When a CaLa2TiO6(1 1 -3) slab (space group #14) is calculated with r2SCAN meta-GGA, the γ_surf is 0.97 J m⁻².